Computed values

| formula | symmetry | system | method | remark | result |
|---|---|---|---|---|---|
| InGa2P3 | P3m1 | - | WC | - | calculated maximum gap around the Fermi energy 0.884 eV; calculated occupied-unoccupied gap 0.884 eV |
| trigonal ordered Ga0.5Al0.5As (11-20) surface | P3m1 | 8.0 Å thick | GGA-PBE | - | ionization potential (IP) 5.4 eV |
| monoclinic ordered PtSSe0.6Te0.4 | Cm | bismuth-on-platinum substitution (next to 1 S, 3 Se and 2 Te), 20% Bi doping | PBE+D3(BJ) | - | mean density of states in a window of roughly ±0.4 eV centred on E_F 0.280 states/eV per atom |
| orthorhombic ordered PtGe0.5Si0.5 (010) surface | Pmc2_1 | 12.2 Å thick | r²SCAN | doubtful: it includes the strain energy of another functional's geometry | surface energy 1.8 J m⁻² |
| CdZnO2 | R3m | (11-20) surface, 5.1 Å film | GGA-PBE | - | average nearest-neighbour interatomic distance 1.972 Å; film thickness t from the outermost nuclear positions 3.663 Å; smallest interatomic separation 1.875 Å |
| tetragonal InY3PN3 | P4/mmm | - | r²SCAN | - | calculated density 5.709 g cm⁻³; average nearest-neighbour interatomic distance 2.458 Å; a 5.186 Å; lattice parameter c 4.915 Å; average distance between N and its 6 nearest neighbours 2.548 Å; average distance between P and its 6 nearest neighbours 2.548 Å |
| hcp Co | P63/mmc | (10-10) surface, 10.8 Å film | GGA-PBEsol | - | net magnetic moment μ 1.7 μ_B/atom |
| wurtzite InN (10-10) surface | P6_3mc | 12.3 Å thick | vdW-DF-C09 | doubtful: it includes the strain energy of another functional's geometry | surface energy 1.5 J m⁻² |